Formula & Space group & System & Functional & Remark & Result \\
\hline
PbMgS$_{2}$ (lead magnesium sulfide) & P3m1, no. 156 & P = 8 GPa & DFT (r2SCAN) & - & computed smallest direct gap 1.229 eV \\
K$_{2}$HgSnSe$_{4}$ (potassium mercury tin selenide) & I-42m, no. 121 & - & DFT-PBEsol & - & elastic constant C13 9.19 GPa; elastic constant C33 62.33 GPa; elastic constant C44 8.17 GPa; Poisson's ratio (Hill average) 0.274; longitudinal speed of sound in a polycrystal 2.667 km/s; transverse speed of sound in a polycrystal 1.489 km/s \\
SrP & Fm-3m & - & DFT-PBEsol & - & formation energy -0.64 eV/atom \\
RuNi6Ag3 & P3m1 & - & DFT (r2SCAN) & - & magnetic moment 0.32 μB/atom \\
Ir2Co8Ni & C2/m & - & r²SCAN+rVV10 & - & density of states within about 0.4 eV of the Fermi level 0.929 states/eV per atom; spin polarisation near the Fermi level -62.91 %; largest spin moment on one atom 2.009 μB \\
CuSnSb (copper tin antimonide) & F-43m, no. 216 & - & DFT (r2SCAN) & - & bulk modulus 71 GPa \\
SrMg4Ge3 & P4/mmm & - & SCAN+rVV10 & doubtful: it includes the strain energy of another functional's geometry & formation energy -0.44 eV/atom \\
V$_{2}$AlB$_{2}$ (vanadium aluminum boride) & Cmmm, no. 65 & - & PBEsol+DMFT & - & largest lasting moment of a d shell in the paramagnet 0.408 μB; largest instantaneous moment of a d shell 1.843 μB; mass enhancement of the quasiparticles 1.357 \\
ZnSbP & P3m1, no. 156 & - & rSCAN & - & computed band gap 0.00 eV \\
Ba$_{5}$BiAsO$_{2}$ & Cm, no. 8 & - & PBE0 & - & computed smallest direct gap 2.349 eV \\
K2TeBrCl5 & I4mm & +2.4% uniaxial strain along [100], other dimensions held & GW (G0W0@r²SCAN) & - & computed smallest direct gap 4.354 eV \\
Gd$_{2}$NBi & P4/nmm, no. 129 & - & hybrid DFT (HSE06) & - & density of states within about 0.2 eV of the Fermi level 0.054 states/eV per atom; spin polarisation near the Fermi level 83.11 %; largest spin moment on one atom 6.990 μB \\